First-principles data

| Compound | System | Theory | Remark | Result |
|---|---|---|---|---|
| amorphous In-Ga-Zn oxide (In:Ga:Zn = 1:4:1) | Ga atom (bonded to 4 O; 3.33 Å from the defect) at an O vacancy holding one H (charge +1; as H on metal; the missing O was bonded to 1 In, 2 Ga and 1 Zn; nearest metals Ga at 1.8 Å, Zn at 2.1 Å, Ga at 2.3 Å, In at 2.4 Å and Ga at 3.5 Å) | DFT-r2SCAN | such values missed their lab check; a learned potential made the glass | C_Q (e²qQ/h) of ⁷¹Ga 14.3 MHz; η (EFG) 0.18 |
| non-crystalline In-Ga oxide of metal composition In:Ga = 1:5 | Ga atom (bonded to 5 O; to 4 O without the defect; 2.79 Å from the defect) at interstitial H (charge -1; as a hydroxyl; nearest metals Ga at 2.4 Å, Ga at 2.6 Å, Ga at 2.7 Å, Ga at 2.7 Å and Ga at 2.8 Å) | DFT-r2SCAN | such values missed their lab check; a learned potential made the glass; metals trap two of the electrons, and in HSE06 such forms are almost never as stable as charge +1 | C_Q (e²qQ/h) of ⁷¹Ga -19.4 MHz; η (EFG) 0.89 |
| non-crystalline Ga-Zn oxide of metal composition Ga:Zn = 1:1 | Ga atom (bonded to 4 O; 3.76 Å from the defect) at interstitial H (charge -1; as a hydroxyl; nearest metals Zn at 2.4 Å, Zn at 2.4 Å, Zn at 2.6 Å, Zn at 2.7 Å and Zn at 3.2 Å) | DFT-r2SCAN | such values missed their lab check; a learned potential made the glass; metals trap two of the electrons; includes a lasting rearrangement of the glass | C_Q (e²qQ/h) of ⁷¹Ga 26.7 MHz; η (EFG) 0.70 |
| a-In–Ga–Zn–O with cation ratio In:Ga:Zn = 4:1:1 | Ga atom (bonded to 5 O; 3.98 Å from the defect) at an O vacancy (charge 0; the missing O was bonded to 2 In and 1 Ga; nearest metals Ga at 1.6 Å, In at 1.8 Å, In at 2.5 Å, In at 3.3 Å and In at 3.5 Å) | HSE06 on r²SCAN geometries | such values missed their lab check; a learned potential made the glass | C_Q (e²qQ/h) of ⁷¹Ga -12.5 MHz |
| amorphous In-Ga-Zn oxide (In:Ga:Zn = 1:3:6) | Ga atom (with a share of the trapped electrons; neighbours O at 1.88, 1.91 and 1.92 Å; nearest metal Zn at 2.56 Å; 1.56 Å from the defect) at an O vacancy (charge 0; the missing O was bonded to 1 Ga and 3 Zn; nearest metals Zn at 1.4 Å, Ga at 1.6 Å, Zn at 2.4 Å, Zn at 2.6 Å and Zn at 3.3 Å) | DFT-r2SCAN | such values missed their lab check; a learned potential made the glass; includes a lasting rearrangement of the glass | C_Q (e²qQ/h) of ⁷¹Ga -18.8 MHz; η (EFG) 0.29 |
| a-In–Ga–Zn–O with cation ratio In:Ga:Zn = 2:1:3 | Ga atom (bonded to 4 O at 1.81 to 1.89 Å), defect-free, quenched sample 4 | LAK on r²SCAN geometries | such values missed their lab check; a learned potential made the glass | C_Q (e²qQ/h) of ⁷¹Ga 15.3 MHz |
| non-crystalline Ga-Zn oxide of metal composition Ga:Zn = 1:2 | Ga atom (bonded to 5 O at 1.83 to 2.28 Å), defect-free, quenched sample 6 | r²SCAN with semicore states | such values missed their lab check; a learned potential made the glass; the sign means little, as η is near 1 | C_Q (e²qQ/h) of ⁷¹Ga 30.7 MHz |
| non-crystalline Ga-Zn oxide of metal composition Ga:Zn = 5:1 | Ga atom (with a share of the trapped electrons; neighbours O at 1.85, 1.91 and 1.97 Å; nearest metal Zn at 2.51 Å; 4.21 Å from the defect) at interstitial H (charge -1; as a hydroxyl; nearest metals Ga at 2.4 Å, Ga at 2.6 Å, Zn at 2.6 Å, Ga at 2.7 Å and Zn at 2.9 Å) | DFT-r2SCAN | such values missed their lab check; a learned potential made the glass; metals trap two of the electrons; includes a lasting rearrangement of the glass | C_Q (e²qQ/h) of ⁷¹Ga -27.5 MHz; η (EFG) 0.49 |